amorphous SiO2 with 4.1 OH per nm², reaction C3H9Si* + H2O → C3H10OSi + H* at a full inhibitor layer of (dimethylamino)trimethylsilane (bound by SiMe3(NMe2) + H* → SiC3H9* + C2H7N; 2.8 per nm²), 1.45 nm² cell
functional: r2SCAN+rVV10
remark: this method missed its lab check on layers' densities and losses; one patch of a glass that a learned potential made; the slab has a lower form
energy barrier with respect to the adsorbed state: 1.71 eV
ETS − E(separated reactants): 1.14 eV
energy change of reaction from isolated reactants to adsorbed products: -0.20 eV
overall reaction energy, separated reactants to separated products: 0.33 eV
desorption energy E_des of the gas-phase product: 0.53 eV

isolated slab with 8 metal-atom layers built from bulk P42/nmc ZrO2 in the (100) orientation, indexed with a = 3.6 Å, b = 3.6 Å, c = 5.2 Å, coverage of 3 NH3 per 37 Å² on each surface
functional: one-shot HSE06 on r2SCAN+rVV10 orbitals and geometries
remark: not checked against measurements; some molecules are loosely bound and turn easily; sensitive to the arrangement of H; the k-mesh can miss a band edge
average ionization potential of the two surfaces: 5.55 eV
mean electron affinity of the two faces: 0.70 eV
theoretical VBM–CBM gap (counting any surface states): 4.86 eV

a-InGaZnO4 (low density, 5.53 g/cc), Ga atom (bonded to 4 O; 3.74 Å from the defect) at an O vacancy holding one H (charge +1; as H on metal; the missing O was bonded to 1 In, 1 Ga and 1 Zn; nearest metals Ga at 1.7 Å, Zn at 2.0 Å, In at 2.3 Å, Ga at 2.8 Å and Ga at 3.3 Å)
functional: LAK on r2SCAN geometries
remark: such values missed their lab check; a learned potential made the glass; includes a lasting rearrangement of the glass
⁷¹Ga quadrupole coupling C_Q (eQV_zz/h): 18.5 MHz

Al (Fm-3m, #225), Cu-S complex (substitutional Cu and off-center substitutional S on two Al sites), 108-site supercell, pair separation 4.34 Å, lattice-site separation 3.99 Å, no common host neighbors, S coordinated by 3 Al
functional: r2SCAN
remark: this method missed its lab check on indium's pairs in Cu and Ag; may include binding to the vacancy beside S; may not be converged with the k-mesh
pair binding energy (positive when binding is favorable): 0.001 eV